First-principles data

PBEsol on HSE06 geometries run on AlN, Li_{Al} defect, charge -1, spin 1/2, about C3v symmetry, nucleus: Al with 4 N at 1.85 to 1.91 Å, 4.92 Å from the atom with the most spin, mean of 3 alike (remark: the isotropic part lacks core polarization) finished: ²⁷Al isotropic hyperfine coupling constant = 1.27 MHz, ²⁷Al dipolar hyperfine coupling b (A_∥ = a_iso + 2b) = 1.01 MHz
r2SCAN on HSE06 geometries run on theta-Al2O3, Hf_{Al} defect, charge 0, spin 1/2, on the Al site with 6 O at a mean 1.93 Å, about Cs symmetry, nucleus: Al with 4 O at 1.76 to 1.79 Å, 3.0 Å from the atom with the most spin, mean of 2 alike (remark: the isotropic part lacks core polarization) finished: ²⁷Al isotropic hyperfine coupling constant = 15.2 MHz, ²⁷Al dipolar hyperfine coupling b (A_∥ = a_iso + 2b) = 5.60 MHz